Simulation summary

Task: estimate the r2SCAN result for FeAl6Si2 [P-62m].
Answer: shear modulus 64.0 GPa, Young's modulus 159 GPa, Poisson ratio 0.24, density 3.33 g/cm³, hydrostatic bulk modulus 101 GPa and universal anisotropy index 0.06

Q: What does r2SCAN give for Ti8Sn2Bi [C2/m]?
A: The shear modulus is 47.7 GPa, the Young's modulus is 124 GPa, the Poisson ratio is 0.30, the density is 6.70 g/cm³, the hydrostatic bulk modulus is 103 GPa and the universal anisotropy index is 1.5.

Q: What does r2SCAN give for Mn2FeGe5 [P-4n2]?
A: The shear modulus is 74.9 GPa, the Young's modulus is 174 GPa, the Poisson ratio is 0.16, the density is 7.59 g/cm³, the hydrostatic bulk modulus is 84.2 GPa and the universal anisotropy index is 0.07.

Task: estimate the r2SCAN result for Y2AsP [R-3m].
Answer: shear modulus 60.5 GPa, Young's modulus 147 GPa, Poisson ratio 0.21, density 4.95 g/cm³, hydrostatic bulk modulus 85.6 GPa and universal anisotropy index 0.38